Computed values

When calcium titanium oxide (space group No. 148) is calculated with r²SCAN+D3(BJ)-ATM, the mean electronic relative permittivity is 4.365, the long-wavelength refractive index (mean over directions) is 2.089 and the birefringence (extraordinary less ordinary index) is -0.225. Experiment gives CaTiO3 (Pnma) an electronic permittivity of 6 (300 K). Experiment gives CaTiO3 (perovskite, Pnma) a size of the birefringence of 0.017 (at 589 nm). Experiment gives CaTiO3 (perovskite, orthorhombic, Pnma) a refractive index of 2.4 (at 589 nm, mean index).